Task: estimate the DFT-PBEsol result for MgLaPt2Al2 (space group P-3m1).
Answer: heat of formation -0.92 eV/atom

Task: estimate the DFT-r2SCAN result for Fe2Co3Sn (space group P-3m1).
Answer: heat of formation -0.10 eV/atom